pyrochlore neodymium tin oxide was studied in r2SCAN, where its electron Fröhlich parameter α_e equals 1.63, its stabilisation energy of the electron polaron equals 102 meV, its electron effective mass including polaronic renormalisation equals 0.47 m_e, its α_h equals 3.56, its hole polaron binding energy equals 229 meV and its m* (hole polaron) equals 4.5 m_e.
Ba2Cu2S3 in C2/m was studied in r²SCAN+rVV10 and r²SCAN, where its electron Fröhlich parameter α_e equals 1.11, its stabilisation energy of the electron polaron equals 30 meV, its electron effective mass including polaronic renormalisation equals 0.52 m_e, its α_h equals 2.03, its hole polaron binding energy equals 56 meV and its m* (hole polaron) equals 1.9 m_e.
GaScZnO4 in R3m was studied in r2SCAN, where its electron Fröhlich parameter α_e equals 1.48, its stabilisation energy of the electron polaron equals 111 meV, its electron effective mass including polaronic renormalisation equals 0.48 m_e, its α_h equals 4.54, its hole polaron binding energy equals 353 meV and its average LO phonon energy equals 74 meV.
ScAuO2 in R-3m was studied in r2SCAN, where its electron Fröhlich parameter α_e equals 1.05, its stabilisation energy of the electron polaron equals 66 meV, its electron effective mass including polaronic renormalisation equals 0.83 m_e, its α_h equals 1.00, its hole polaron binding energy equals 65 meV and its average LO phonon energy equals 64 meV.